Simulation summary

With r2SCAN on r2SCAN+rVV10 geometries, we obtain for an N atom (in C12H29N3Ta; bonded to 2 C and Ta, and to Ti of the surface) of the adsorbed product of the step Ta(NtBu)(NEt2)3 → Ta(NtBu)(NEt2)2* + NEt2* on bare TiN(100) (coverage 0.86 per nm²) (remark: the product may have lower forms) a ground-state QTAIM charge of N of -1.29 e.